Relaxed structures from a DFT study of HNMe2 adsorbed on bare tetragonal SrTiO3(001), TiO2-ended

They can include metastable forms and reference structures, such as a clean host or a free molecule. Learned potentials proposed many of the starting structures, and made any amorphous part.

A slab (C2H7NO64Sr16Ti24), relaxed in r2SCAN+rVV10 with the first 40 atoms held:
114
Lattice="11.0046 0 0 0 11.0046 0 0 0 29" pbc="T T F"
O 1.368 1.44 5.019
O 4.113 1.425 5.011
O 6.871 1.44 5.019
O 9.615 1.425 5.011
O 1.376 4.192 5.007
O 4.133 4.176 5
O 6.878 4.192 5.007
O 9.636 4.176 5
O 1.368 6.943 5.019
O 4.113 6.928 5.011
O 6.871 6.943 5.019
O 9.615 6.928 5.011
O 1.376 9.694 5.007
O 4.133 9.679 5
O 6.878 9.694 5.007
O 9.636 9.679 5
Ti 2.747 2.672 5.094
Ti 8.249 2.672 5.094
Ti 5.495 5.42 5.092
Ti 10.997 5.42 5.092
Ti 2.747 8.175 5.094
Ti 8.249 8.175 5.094
Ti 5.495 10.922 5.092
Ti 10.997 10.922 5.092
Sr -0.001 2.709 6.84
Sr 5.502 2.709 6.84
Sr 2.739 5.46 6.839
Sr 8.241 5.46 6.839
Sr -0.001 8.211 6.84
Sr 5.502 8.211 6.84
Sr 2.739 10.963 6.839
Sr 8.241 10.963 6.839
O 5.492 0.015 6.94
O 10.994 0.015 6.94
O 2.755 2.787 6.94
O 8.258 2.787 6.94
O 5.492 5.518 6.94
O 10.994 5.518 6.94
O 2.755 8.29 6.94
O 8.258 8.29 6.94
O 1.503 1.289 8.88
O 6.999 1.29 8.887
O 4.253 1.534 8.889
O 9.748 1.535 8.896
Ti 2.747 2.668 8.889
Ti 8.248 2.671 8.89
O 1.25 4.039 8.905
O 6.755 4.042 8.9
O 4.003 4.286 8.903
O 9.503 4.286 8.906
Ti 5.474 5.43 8.889
Ti 10.979 5.422 8.892
O 1.498 6.784 8.882
O 7 6.792 8.881
O 4.251 7.034 8.883
O 9.751 7.034 8.896
Ti 2.737 8.175 8.889
Ti 8.254 8.177 8.889
O 1.258 9.531 8.899
O 6.753 9.543 8.902
O 4.004 9.785 8.916
O 9.499 9.78 8.916
Ti 5.474 10.925 8.893
Ti 10.981 10.928 8.938
O 0.027 0.02 10.844
O 2.771 2.764 10.845
O 2.768 8.232 10.846
O 5.517 0.025 10.855
Sr 5.475 2.731 10.938
O 8.256 2.763 10.852
O 0.004 5.525 10.857
Sr 2.715 5.478 10.94
O 5.511 5.528 10.85
Sr 8.22 5.481 10.934
Sr 5.472 8.235 10.935
O 8.25 8.245 10.854
Sr 10.982 2.711 10.958
Sr 10.979 8.252 10.96
Sr 2.693 10.978 10.963
Sr 8.228 10.981 10.951
Ti 2.683 2.747 12.686
Ti 8.164 2.758 12.691
Ti 5.42 5.497 12.692
Ti 10.93 5.495 12.696
Ti 2.68 8.234 12.688
Ti 8.163 8.229 12.692
Ti 5.427 10.997 12.694
O 1.434 1.403 12.773
O 4.169 1.365 12.806
O 6.921 1.391 12.799
O 9.657 1.364 12.784
O 1.432 4.135 12.79
O 4.19 4.121 12.777
O 6.933 4.139 12.784
O 9.688 4.115 12.797
O 1.416 6.88 12.805
O 4.171 6.865 12.799
O 6.915 6.883 12.795
O 9.668 6.872 12.809
O 1.447 9.609 12.766
O 4.186 9.622 12.783
O 6.935 9.633 12.794
O 9.674 9.621 12.768
Ti 10.884 10.998 12.8
H 1.325 10.981 14.865
N 0.311 10.984 14.963
H 0.234 2.067 15.112
H 0.219 8.893 15.07
C 10.895 9.755 15.65
H 9.813 1.217 15.719
C 10.902 1.196 15.673
H 9.806 9.741 15.7
H 0.298 1.223 16.692
H 0.295 9.705 16.667

A slab (C2H7NO64Sr16Ti24), relaxed in r2SCAN+rVV10 with the first 40 atoms held:
114
Lattice="11.0046 0 0 0 11.0046 0 0 0 29" pbc="T T F"
O 1.368 1.44 5.019
O 4.113 1.425 5.011
O 6.871 1.44 5.019
O 9.615 1.425 5.011
O 1.376 4.192 5.007
O 4.133 4.176 5
O 6.878 4.192 5.007
O 9.636 4.176 5
O 1.368 6.943 5.019
O 4.113 6.928 5.011
O 6.871 6.943 5.019
O 9.615 6.928 5.011
O 1.376 9.694 5.007
O 4.133 9.679 5
O 6.878 9.694 5.007
O 9.636 9.679 5
Ti 2.747 2.672 5.094
Ti 8.249 2.672 5.094
Ti 5.495 5.42 5.092
Ti 10.997 5.42 5.092
Ti 2.747 8.175 5.094
Ti 8.249 8.175 5.094
Ti 5.495 10.922 5.092
Ti 10.997 10.922 5.092
Sr -0.001 2.709 6.84
Sr 5.502 2.709 6.84
Sr 2.739 5.46 6.839
Sr 8.241 5.46 6.839
Sr -0.001 8.211 6.84
Sr 5.502 8.211 6.84
Sr 2.739 10.963 6.839
Sr 8.241 10.963 6.839
O 5.492 0.015 6.94
O 10.994 0.015 6.94
O 2.755 2.787 6.94
O 8.258 2.787 6.94
O 5.492 5.518 6.94
O 10.994 5.518 6.94
O 2.755 8.29 6.94
O 8.258 8.29 6.94
O 1.497 1.288 8.887
O 7.007 1.29 8.881
O 4.246 1.536 8.892
O 9.756 1.535 8.891
Ti 2.747 2.669 8.889
Ti 8.251 2.668 8.89
O 1.251 4.042 8.899
O 6.752 4.039 8.903
O 3.999 4.286 8.906
O 9.504 4.288 8.902
Ti 5.478 5.419 8.893
Ti 10.978 5.428 8.888
O 1.497 6.792 8.883
O 7 6.786 8.885
O 4.247 7.034 8.896
O 9.752 7.036 8.886
Ti 2.752 8.177 8.889
Ti 8.241 8.176 8.888
O 1.249 9.542 8.9
O 6.76 9.532 8.899
O 3.996 9.78 8.915
O 9.506 9.787 8.916
Ti 5.479 10.927 8.938
Ti 10.98 10.925 8.893
O 5.524 0.024 10.841
O 2.75 2.762 10.85
O 8.276 2.768 10.845
O 8.27 8.241 10.849
O 0.016 0.023 10.858
Sr 10.982 2.731 10.941
O 0.008 5.528 10.85
Sr 2.718 5.478 10.936
O 5.507 5.524 10.855
Sr 8.219 5.479 10.939
Sr 10.975 8.236 10.937
O 2.745 8.251 10.855
Sr 5.48 2.704 10.963
Sr 5.477 8.245 10.954
Sr 2.734 10.981 10.958
Sr 8.2 10.982 10.96
Ti 2.672 2.747 12.689
Ti 8.187 2.748 12.687
Ti 5.428 5.492 12.694
Ti 10.928 5.492 12.691
Ti 2.662 8.226 12.694
Ti 8.185 8.232 12.687
Ti 10.93 10.996 12.697
O 1.419 1.39 12.809
O 4.153 1.367 12.772
O 6.937 1.41 12.774
O 9.672 1.369 12.806
O 1.43 4.14 12.779
O 4.186 4.118 12.797
O 6.936 4.143 12.789
O 9.692 4.125 12.782
O 1.41 6.885 12.797
O 4.161 6.87 12.801
O 6.916 6.89 12.799
O 9.668 6.871 12.793
O 1.434 9.635 12.803
O 4.177 9.617 12.777
O 6.933 9.625 12.756
O 9.682 9.628 12.79
Ti 5.407 10.969 12.798
H 7.659 0.068 15.023
N 5.573 0.247 14.985
H 5.617 1.263 14.952
H 3.487 0.24 15.194
H 6.772 9.654 15.595
C 6.802 10.743 15.609
H 4.298 9.757 15.694
C 4.361 10.845 15.708
H 6.893 0.08 16.646
H 4.377 0.184 16.748

A slab (C2H7NO64Sr16Ti24), relaxed in r2SCAN+rVV10 with the first 40 atoms held:
114
Lattice="11.0046 0 0 0 11.0046 0 0 0 29" pbc="T T F"
O 1.368 1.44 5.019
O 4.113 1.425 5.011
O 6.871 1.44 5.019
O 9.615 1.425 5.011
O 1.376 4.192 5.007
O 4.133 4.176 5
O 6.878 4.192 5.007
O 9.636 4.176 5
O 1.368 6.943 5.019
O 4.113 6.928 5.011
O 6.871 6.943 5.019
O 9.615 6.928 5.011
O 1.376 9.694 5.007
O 4.133 9.679 5
O 6.878 9.694 5.007
O 9.636 9.679 5
Ti 2.747 2.672 5.094
Ti 8.249 2.672 5.094
Ti 5.495 5.42 5.092
Ti 10.997 5.42 5.092
Ti 2.747 8.175 5.094
Ti 8.249 8.175 5.094
Ti 5.495 10.922 5.092
Ti 10.997 10.922 5.092
Sr -0.001 2.709 6.84
Sr 5.502 2.709 6.84
Sr 2.739 5.46 6.839
Sr 8.241 5.46 6.839
Sr -0.001 8.211 6.84
Sr 5.502 8.211 6.84
Sr 2.739 10.963 6.839
Sr 8.241 10.963 6.839
O 5.492 0.015 6.94
O 10.994 0.015 6.94
O 2.755 2.787 6.94
O 8.258 2.787 6.94
O 5.492 5.518 6.94
O 10.994 5.518 6.94
O 2.755 8.29 6.94
O 8.258 8.29 6.94
O 1.496 1.29 8.886
O 7.005 1.29 8.881
O 4.245 1.536 8.895
O 9.755 1.534 8.889
Ti 2.745 2.67 8.889
Ti 8.25 2.668 8.889
O 1.253 4.042 8.9
O 6.753 4.04 8.906
O 4.002 4.286 8.908
O 9.506 4.285 8.904
Ti 5.477 5.423 8.893
Ti 10.977 5.431 8.889
O 1.498 6.792 8.882
O 7.001 6.784 8.88
O 4.248 7.034 8.896
O 9.754 7.034 8.883
Ti 2.752 8.178 8.889
Ti 8.239 8.175 8.889
O 1.25 9.543 8.901
O 6.761 9.532 8.899
O 3.996 9.78 8.911
O 9.507 9.786 8.916
Ti 5.478 10.928 8.938
Ti 10.978 10.925 8.893
O 5.523 0.015 10.841
O 8.275 2.761 10.845
O 8.272 8.233 10.847
O 0.016 0.025 10.858
Sr 10.977 2.731 10.939
O 2.751 2.76 10.853
O 0.008 5.528 10.851
Sr 2.718 5.484 10.935
O 5.508 5.528 10.855
Sr 8.218 5.478 10.939
Sr 10.977 8.235 10.937
O 2.746 8.251 10.853
Sr 5.478 2.716 10.953
Sr 5.477 8.258 10.964
Sr 2.732 10.983 10.957
Sr 8.198 10.977 10.96
Ti 8.184 2.747 12.685
Ti 2.662 2.761 12.692
Ti 5.427 5.497 12.694
Ti 10.924 5.499 12.692
Ti 2.667 8.236 12.691
Ti 8.183 8.234 12.689
Ti 10.929 10.997 12.696
Ti 5.401 0.014 12.8
O 1.42 1.391 12.806
O 4.16 1.37 12.79
O 6.923 1.394 12.758
O 9.666 1.362 12.81
O 1.429 4.139 12.785
O 4.183 4.119 12.789
O 6.933 4.129 12.785
O 9.689 4.119 12.775
O 1.415 6.885 12.791
O 4.167 6.872 12.808
O 6.921 6.876 12.803
O 9.674 6.864 12.802
O 1.434 9.637 12.804
O 4.173 9.623 12.767
O 6.951 9.607 12.77
O 9.69 9.621 12.786
H 5.636 9.748 14.97
N 5.587 10.764 14.991
H 7.672 10.956 15.011
H 3.501 10.764 15.214
C 6.817 0.28 15.6
H 6.78 1.369 15.576
C 4.377 0.168 15.718
H 4.311 1.256 15.692
H 6.918 10.954 16.64
H 4.403 10.84 16.761

A slab (C2H7NO64Sr16Ti24), relaxed in r2SCAN+rVV10 with the first 40 atoms held:
114
Lattice="11.0046 0 0 0 11.0046 0 0 0 29" pbc="T T F"
O 1.368 1.44 5.019
O 4.113 1.425 5.011
O 6.871 1.44 5.019
O 9.615 1.425 5.011
O 1.376 4.192 5.007
O 4.133 4.176 5
O 6.878 4.192 5.007
O 9.636 4.176 5
O 1.368 6.943 5.019
O 4.113 6.928 5.011
O 6.871 6.943 5.019
O 9.615 6.928 5.011
O 1.376 9.694 5.007
O 4.133 9.679 5
O 6.878 9.694 5.007
O 9.636 9.679 5
Ti 2.747 2.672 5.094
Ti 8.249 2.672 5.094
Ti 5.495 5.42 5.092
Ti 10.997 5.42 5.092
Ti 2.747 8.175 5.094
Ti 8.249 8.175 5.094
Ti 5.495 10.922 5.092
Ti 10.997 10.922 5.092
Sr -0.001 2.709 6.84
Sr 5.502 2.709 6.84
Sr 2.739 5.46 6.839
Sr 8.241 5.46 6.839
Sr -0.001 8.211 6.84
Sr 5.502 8.211 6.84
Sr 2.739 10.963 6.839
Sr 8.241 10.963 6.839
O 5.492 0.015 6.94
O 10.994 0.015 6.94
O 2.755 2.787 6.94
O 8.258 2.787 6.94
O 5.492 5.518 6.94
O 10.994 5.518 6.94
O 2.755 8.29 6.94
O 8.258 8.29 6.94
O 1.493 1.279 8.884
O 7.005 1.288 8.883
O 4.257 1.524 8.891
O 9.752 1.534 8.897
Ti 2.746 2.671 8.937
Ti 8.251 2.669 8.893
O 1.247 4.042 8.899
O 6.756 4.041 8.904
O 4.007 4.287 8.909
O 9.502 4.286 8.909
Ti 5.479 5.423 8.889
Ti 10.979 5.422 8.889
O 1.497 6.79 8.885
O 7.001 6.793 8.876
O 4.248 7.038 8.892
O 9.751 7.037 8.892
Ti 2.746 8.171 8.893
Ti 8.246 8.178 8.889
O 1.25 9.538 8.898
O 6.756 9.542 8.893
O 4.002 9.784 8.917
O 9.505 9.787 8.911
Ti 5.471 10.931 8.889
Ti 10.988 10.929 8.889
O 5.53 0.011 10.849
O 2.759 2.751 10.838
O 5.525 5.545 10.846
O 0.011 0.015 10.854
O 8.263 2.753 10.857
O 0.006 5.532 10.851
Sr 8.22 5.48 10.94
Sr 5.475 8.238 10.94
Sr 10.979 8.235 10.938
O 2.748 8.254 10.858
O 8.253 8.256 10.851
Sr 8.222 10.983 10.94
Sr 5.458 2.731 10.955
Sr 11 2.731 10.961
Sr 2.719 5.457 10.956
Sr 2.72 11 10.962
Ti 8.178 2.742 12.695
O 4.194 4.133 12.745
Ti 5.433 5.501 12.684
Ti 10.921 5.504 12.689
Ti 2.677 8.241 12.697
Ti 8.175 8.243 12.693
Ti 5.435 10.992 12.687
Ti 10.921 10.986 12.692
O 1.412 1.382 12.791
O 4.175 1.359 12.766
O 6.921 1.389 12.805
O 9.672 1.365 12.805
Ti 2.669 2.738 12.801
O 1.422 4.137 12.773
O 6.934 4.136 12.79
O 9.689 4.123 12.792
O 1.417 6.885 12.813
O 4.165 6.87 12.805
O 6.921 6.892 12.796
O 9.666 6.873 12.789
O 1.433 9.638 12.807
O 4.185 9.625 12.785
O 6.937 9.637 12.788
O 9.685 9.619 12.776
N 2.619 2.784 15.019
H 1.605 2.78 15.099
H 2.724 4.877 15.09
H 2.741 0.697 15.173
H 4.232 1.57 15.546
H 4.216 4.031 15.516
C 3.132 4.02 15.625
C 3.149 1.578 15.668
H 2.908 1.559 16.737
H 2.879 4.078 16.689
